Computed values

1. bare GaN(10-10), surface N atom (bonded to 3 Ga, and to Si of the adsorbate; 0.2 Å above the adsorbate-free surface's top heavy atom) beside reacted SiCl4 (split into Cl3Si (on Ga and N) and Cl (on Ga)), coverage 1.01 per nm²: PBEsol ΔSCF on r²SCAN+rVV10 geometries (remark: its lab check passed, but had no case like this; other products may be lower) N 1s core ionization energy (relative to the vacuum level of the surface with no adsorbate, calibrated using one experimental peak) 402.97 eV, N 1s binding energy shift relative to the substrate peak 0.89 eV
2. cubic Ir (Fm-3m, #225), Cl-O pair (both atoms off-center substitutionals on Ir sites), 108-atom supercell, d(Cl–O) = 3.04 Å, site separation 3.85 Å, no common host neighbours, Cl coordinated by 3 Ir, O by 3 Ir: RPBE on rescaled r²SCAN geometries (remark: the same calculation in r2SCAN missed its lab check on indium's pairs in Cu and Ag; may include binding to the vacancies beside the guests; the interaction reaches far, so further shells and periodic images may matter) pair binding energy (positive when binding is favorable) 0.249 eV
3. amorphous In-Ga-Zn-O (In:Ga:Zn = 10:1:1), In atom (bonded to 5 O at 2.13 to 2.30 Å), melt-quench model no. 6, without defects: LAK on r²SCAN geometries (remark: such values missed their lab check, which had only other elements; a learned potential made the glass) indium-115 quadrupolar coupling C_Q 189 MHz
4. 4H-SiC (P63mc), C on Si's site next to Cl on C's site, 4H polytype, charge +2, spin 1/2, on the hexagonal site of Si and the quasi-cubic site of C, about Cs symmetry, nucleus: Si with 4 C at 1.90 to 1.98 Å, 3.2 Å from the atom with the most spin: PBEsol on HSE06 geometries (remark: the isotropic part lacks core polarization) Si-29 contact hyperfine constant -124 MHz, axial spin-dipolar term b of the ²⁹Si A-tensor (A∥ = a_iso + 2b) -5.36 MHz
5. reaction Rh(Me-amd)(CO)2* → Rh(Me-amd)(CO)* + CO* on Rh(111) precovered with 11.4 Al per nm², 1.57 nm² cell, Me-amd: N,N'-dimethylacetamidinate: harmonic transition-state theory on RPBE//rev-vdW-DF2 (remark: the layer has a lower arrangement that the search missed; the barrier may be far too high, as the path may not begin at the reactant's lowest pose; the surface itself rearranges; the search may have missed a lower arrangement of the layer; only an estimate, as no saddle converged; may be too fast, as any rise to the separated fragments isn't counted) log10 γ at 300 °C, γ = reaction probability per gas-surface collision -0.1
6. adsorbed cyclo[C(CH2CH3)(SiCl2)CHCHCHCH] → adsorbed ethylcyclopentadienyl + adsorbed SiCl2 on NiSi(010), Ni/Si-terminated, axes b < a < c: harmonic transition-state theory on rev-vdW-DF2 (remark: this method missed its lab check on barriers) log10 k_fwd (s⁻¹) at 200 °C 1.2, log10 k_fwd (s⁻¹) at 300 °C 3.3, log10 k_fwd (s⁻¹) at 400 °C 4.7, log10(k_rev/s⁻¹) at 300 °C, per site at unit coverages 0.5
7. reaction NiCp(NO)* + H* → Ni(NO)* + CpH* on Ni(111): harmonic transition-state theory on RPBE//rev-vdW-DF2 (remark: the path's real top is probably higher; only an estimate, as no saddle converged) log10 of the forward reaction rate per site in s⁻¹ at unit coverages and 200 °C -6.0, log10 of the forward reaction rate per site in s⁻¹ at unit coverages and 300 °C -2.8, log10 of the forward reaction rate per site in s⁻¹ at unit coverages and 400 °C -0.6
8. amorphous In-Ga-Zn-O (In:Ga:Zn = 1:3:2), O atom (bonded to 1 In and 2 Zn; 2.68 Å from the defect) at interstitial H (charge -1; as H on metal; nearest metals Zn at 1.8 Å, In at 2.0 Å, Zn at 2.6 Å, Ga at 2.8 Å and Ga at 2.9 Å): LAK on r²SCAN geometries (remark: such values missed their lab check; a learned potential made the glass; usually not the lowest form at this charge) ¹⁷O quadrupolar coupling constant C_Q -3.66 MHz
9. tetragonal NW2 (I4_1/amd, #141), free-standing (100) nanofilm (thickness 0.64 nm), 3-layer slab at 300 K, current in the [001] direction: PBEsol on rescaled r²SCAN geometries (remark: not checked against measurements) ballistic conductance per unit width 4.57 G₀/nm, area-specific ballistic conductance G_bal/A 0.552 ×10¹⁵ S/m², bulk-normalized ballistic conductance per area 0.741, ratio of electrical conductivity to that of the bulk for a common constant relaxation time 0.509
10. β-Si3N4(0001) with 6.0 F and 6.0 NH per nm², etch step (*N)2SiF2 + CH3F(g) → (*N)SiF3 + *N(CH3) (CH3F breaking the Si-N back bond; once the site has reacted with 1 HF; the site also has a dative bond to *NH2), 1.50 nm² cell: rev-vdW-DF2//r²SCAN+rVV10 (remark: not checked against measurements) reactant adsorption energy (negative if bound) -0.25 eV, E_rxn (product minus isolated reactants) 0.34 eV
11. reaction Ru(dmpd)2(g) + H2(g) → Ru(s) + 2 Hdmpd(g), Hdmpd: 2,4-dimethyl-1,3-pentadiene, dmpd: 2,4-dimethylpentadienyl: ωB97M-V with measured sublimation enthalpies (remark: this method missed its lab check) enthalpy of reaction at 298 K -1.52 eV
12. gaseous WCl5(thf), name: pentachloro(tetrahydrofuran)tungsten: binary-encounter-Bethe (BEB) theory on Hartree-Fock orbitals with an ωB97M-V threshold (remark: not checked against measurements; its ionization threshold is unsure) peak electron-impact TICS 29.6 Å², electron energy E_max at peak ionization cross section 76 eV
13. clean rutile GeO2(110), ordered monolayer of the thiol C8H18S (R-SH → RS* + H*, R = octyl, H* on a surface anion), 3.74 × 10¹⁴ molecules/cm², 2 per cell: r²SCAN+rVV10 on rev-vdW-DF2 geometries (remark: not checked against measurements; sensitive to the slab's thickness) ΔE_rxn per molecule (vs uncoated surface + gas, negative if favourable) -2.02 eV
14. amorphous In-Ga-Zn-O (In:Ga:Zn = 1:4:1), O atom (neighbours Ga at 1.81 Å (which has 4 O), Zn at 1.94 Å (4 O), In at 2.01 Å (5 O)), non-defective cell, melt-quench realization 3, spectrum broadened by 1 eV, photon energies calibrated using the experimental ZnO peak: LAK with a full core hole on r²SCAN geometries (remark: such values missed their lab check; a learned potential made the glass) O K-edge onset energy (σ = 0.25 Mb) 531.92 eV, O K-edge XAS centroid (528–548 eV) 538.72 eV, photon energy of the 1st of 2 absorption maxima at the oxygen K edge 535.8 eV, O K-edge XAS peak position (peak 2 of 2) 538.2 eV
15. Ge-doped AlP (F-43m, 3.8×10²⁰ cm⁻³, 1.56% of Al sites substituted), neutral dopants in a periodic supercell, undoped r2SCAN lattice parameters, without SOC: TASK on r²SCAN geometries (remark: the same calculation in HSE06 missed its lab check; dopant states pin the Fermi level, so the carrier count is an estimate) optical effective mass of the undoped host in the rigid-band approximation at the same electron concentration 0.337 m₀, bare plasma frequency ωp of the pristine host under rigid-band n-type doping to the same carrier density 0.598 eV
16. cubic GaSb (F-43m, #216), uniaxial strain ⊥ (100), zero transverse strain: r²SCAN strain energy at 18% tensile strain 205.9 meV atom⁻¹, strain energy at 21% tensile strain 269.4 meV atom⁻¹, strain energy at 24% tensile strain 337.5 meV atom⁻¹, strain energy at 27% tensile strain 408.6 meV atom⁻¹, strain energy at 30% tensile strain 481.7 meV atom⁻¹, strain energy at 33% tensile strain 555.9 meV atom⁻¹